[PBEsol (partly with r²SCAN force constants) + T-matrix and Boltzmann transport] α-gallium(III) oxide (R-3c, No. 167), C at the Ga position (C_Ga), defect charge +1, C in a relaxed off-site position, scattering by free carriers excluded, 1e20 defects per cm³ (remark: the same calculation in r2SCAN missed its lab check on dopants that give free carriers): mean rate of pure mass-difference scattering of phonons by defects at 1.5 THz = 0.17 ns⁻¹, mean rate of pure mass-difference scattering of phonons by defects at 2 THz = 0.54 ns⁻¹, mean rate of pure mass-difference scattering of phonons by defects at 3 THz = 2.8 ns⁻¹, mean rate of pure mass-difference scattering of phonons by defects at 4 THz = 13 ns⁻¹, mean rate of pure mass-difference scattering of phonons by defects at 6 THz = 47 ns⁻¹, mean rate of pure mass-difference scattering of phonons by defects at 8 THz = 50 ns⁻¹
[r²SCAN + T-matrix and Boltzmann transport] 4H-SiC (P63mc), Pt on C's site, 4H polytype, quasi-cubic (k) C site, charge +2, no free-carrier scattering, 1e20 defects/cm³ (remark: this method missed its lab check on dopants that give free carriers): mean rate of pure mass-difference scattering of phonons by defects at 2 THz = 5.1 ns⁻¹, mean rate of pure mass-difference scattering of phonons by defects at 3 THz = 68 ns⁻¹, mean rate of pure mass-difference scattering of phonons by defects at 4 THz = 840 ns⁻¹, mean rate of pure mass-difference scattering of phonons by defects at 6 THz = 140 ns⁻¹, mean rate of pure mass-difference scattering of phonons by defects at 8 THz = 62 ns⁻¹, mean rate of pure mass-difference scattering of phonons by defects at 12 THz = 80 ns⁻¹
[r²SCAN + T-matrix and Boltzmann transport] wurtzite aluminum nitride, Ir at the Al position (Ir_Al), defects of charge +2 at 1 × 10²⁰ cm⁻³, no scattering by free electrons or holes (remark: this method missed its lab check on dopants that give free carriers): mean rate of pure mass-difference scattering of phonons by defects at 2 THz = 8.2 ns⁻¹, mean rate of pure mass-difference scattering of phonons by defects at 3 THz = 160 ns⁻¹, mean rate of pure mass-difference scattering of phonons by defects at 4 THz = 530 ns⁻¹, mean rate of pure mass-difference scattering of phonons by defects at 6 THz = 86 ns⁻¹, mean rate of pure mass-difference scattering of phonons by defects at 8 THz = 56 ns⁻¹, mean rate of pure mass-difference scattering of phonons by defects at 12 THz = 76 ns⁻¹
[r²SCAN + T-matrix and Boltzmann transport] β-Si3N4 (P63/m), C on N's site, 2c (on the threefold axis) N site, charge -1, no free-carrier scattering, 1e20 defects/cm³ (remark: this method missed its lab check on dopants that give free carriers; the change in the bonds probably reaches beyond the atoms calculated; this method makes the pure crystal's conductivity far too high): mean rate of pure mass-difference scattering of phonons by defects at 2 THz = 0.00063 ns⁻¹, mean rate of pure mass-difference scattering of phonons by defects at 3 THz = 0.0043 ns⁻¹, mean rate of pure mass-difference scattering of phonons by defects at 4 THz = 0.0088 ns⁻¹, mean rate of pure mass-difference scattering of phonons by defects at 6 THz = 0.064 ns⁻¹, mean rate of pure mass-difference scattering of phonons by defects at 8 THz = 0.34 ns⁻¹, mean rate of pure mass-difference scattering of phonons by defects at 12 THz = 2.9 ns⁻¹
[r²SCAN + T-matrix and Boltzmann transport] B1 magnesium oxide, B at the Mg position (B_Mg), defect charge +1, B in a relaxed off-site position, scattering by free carriers excluded, 1e20 defects per cm³ (remark: this method missed its lab check on dopants that give free carriers): mean rate of pure mass-difference scattering of phonons by defects at 2 THz = 0.026 ns⁻¹, mean rate of pure mass-difference scattering of phonons by defects at 3 THz = 0.13 ns⁻¹, mean rate of pure mass-difference scattering of phonons by defects at 4 THz = 0.43 ns⁻¹, mean rate of pure mass-difference scattering of phonons by defects at 6 THz = 2.2 ns⁻¹, mean rate of pure mass-difference scattering of phonons by defects at 8 THz = 8.9 ns⁻¹, mean rate of pure mass-difference scattering of phonons by defects at 12 THz = 15 ns⁻¹
[r²SCAN + T-matrix and Boltzmann transport] wurtzite ZnO (P63mc), La on Zn's site, charge +1, no free-carrier scattering, 1e20 defects/cm³ (remark: this method missed its lab check on dopants that give free carriers): mean rate of pure mass-difference scattering of phonons by defects at 1.5 THz = 2.0 ns⁻¹, mean rate of pure mass-difference scattering of phonons by defects at 2 THz = 13 ns⁻¹, mean rate of pure mass-difference scattering of phonons by defects at 3 THz = 27 ns⁻¹, mean rate of pure mass-difference scattering of phonons by defects at 4 THz = 20 ns⁻¹
[HSE06 (partly with r²SCAN force constants) + T-matrix and Boltzmann transport] zinc-blende indium phosphide (F-43m, No. 216), Ga at the In position (Ga_In), neutral charge state, defect density 1×10²⁰ cm⁻³ (remark: the same calculation in r2SCAN missed its lab check): mean rate of pure mass-difference scattering of phonons by defects at 0.5 THz = 0.0070 ns⁻¹, mean rate of pure mass-difference scattering of phonons by defects at 1 THz = 0.14 ns⁻¹, mean rate of pure mass-difference scattering of phonons by defects at 1.5 THz = 1.1 ns⁻¹, mean rate of pure mass-difference scattering of phonons by defects at 2 THz = 7.1 ns⁻¹, mean rate of pure mass-difference scattering of phonons by defects at 3 THz = 42 ns⁻¹
[r²SCAN + T-matrix and Boltzmann transport] monoclinic hafnia (P21/c, No. 14), F at the O position (F_O), threefold-coordinated O site, -1 charge state, free-carrier scattering neglected, defect concentration 1×10²⁰ cm⁻³ (remark: this method missed its lab check on dopants that give free carriers; the change in the bonds probably reaches beyond the atoms calculated; the host's anharmonic force constants fit less well than usual; sensitive to a small gap between the defect's levels): mean rate of pure mass-difference scattering of phonons by defects at 1.5 THz = 0.00035 ns⁻¹, mean rate of pure mass-difference scattering of phonons by defects at 2 THz = 0.0011 ns⁻¹, mean rate of pure mass-difference scattering of phonons by defects at 3 THz = 0.0061 ns⁻¹, mean rate of pure mass-difference scattering of phonons by defects at 4 THz = 0.045 ns⁻¹, mean rate of pure mass-difference scattering of phonons by defects at 6 THz = 0.78 ns⁻¹, mean rate of pure mass-difference scattering of phonons by defects at 8 THz = 9.3 ns⁻¹
[r²SCAN + T-matrix and Boltzmann transport] germanium-I, substitutional S (S_Ge), neutral charge state, defect density 1×10²⁰ cm⁻³ (remark: this method missed its lab check; rough, as its electronic state depends on the k-points; sensitive to a small gap between the defect's levels): mean rate of pure mass-difference scattering of phonons by defects at 0.5 THz = 0.0033 ns⁻¹, mean rate of pure mass-difference scattering of phonons by defects at 1 THz = 0.056 ns⁻¹, mean rate of pure mass-difference scattering of phonons by defects at 1.5 THz = 0.34 ns⁻¹, mean rate of pure mass-difference scattering of phonons by defects at 2 THz = 2.2 ns⁻¹, mean rate of pure mass-difference scattering of phonons by defects at 3 THz = 13 ns⁻¹, mean rate of pure mass-difference scattering of phonons by defects at 4 THz = 13 ns⁻¹
[PBEsol (partly with r²SCAN force constants) + T-matrix and Boltzmann transport] corundum (aluminum oxide), Hf at the Al position (Hf_Al), neutral charge state, 1 unpaired electron, defect concentration 1 × 10²⁰ cm⁻³ (remark: the same calculation in r2SCAN missed its lab check; leaves out scattering by the defect's spin or reorientation; the force constants are rough; sensitive to a small gap between the defect's levels): mean rate of pure mass-difference scattering of phonons by defects at 2 THz = 4.6 ns⁻¹, mean rate of pure mass-difference scattering of phonons by defects at 3 THz = 77 ns⁻¹, mean rate of pure mass-difference scattering of phonons by defects at 4 THz = 510 ns⁻¹, mean rate of pure mass-difference scattering of phonons by defects at 6 THz = 78 ns⁻¹, mean rate of pure mass-difference scattering of phonons by defects at 8 THz = 67 ns⁻¹, mean rate of pure mass-difference scattering of phonons by defects at 12 THz = 39 ns⁻¹
[PBEsol (partly with r²SCAN force constants) + T-matrix and Boltzmann transport] zinc-blende gallium phosphide (F-43m, No. 216), Ta at the Ga position (Ta_Ga), defect conc. 1E20/cm³, zero charge, 2 unpaired e⁻ (remark: the same calculation in r2SCAN missed its lab check; leaves out scattering by the defect's spin or reorientation; from a small supercell, whose images affect the defect strongly): mean rate of pure mass-difference scattering of phonons by defects at 0.5 THz = 0.030 ns⁻¹, mean rate of pure mass-difference scattering of phonons by defects at 1 THz = 0.73 ns⁻¹, mean rate of pure mass-difference scattering of phonons by defects at 1.5 THz = 9.7 ns⁻¹, mean rate of pure mass-difference scattering of phonons by defects at 2 THz = 120 ns⁻¹, mean rate of pure mass-difference scattering of phonons by defects at 3 THz = 27 ns⁻¹
[PBEsol (partly with r²SCAN force constants) + T-matrix and Boltzmann transport] zinc-blende aluminum antimonide, Mg at the Al position (Mg_Al), defects of charge -1 at 1 × 10²⁰ cm⁻³, no scattering by free electrons or holes (remark: the same calculation in r2SCAN missed its lab check on dopants that give free carriers): mean rate of pure mass-difference scattering of phonons by defects at 0.5 THz = 4.1e-05 ns⁻¹, mean rate of pure mass-difference scattering of phonons by defects at 1 THz = 0.00089 ns⁻¹, mean rate of pure mass-difference scattering of phonons by defects at 1.5 THz = 0.013 ns⁻¹, mean rate of pure mass-difference scattering of phonons by defects at 2 THz = 0.048 ns⁻¹, mean rate of pure mass-difference scattering of phonons by defects at 3 THz = 0.019 ns⁻¹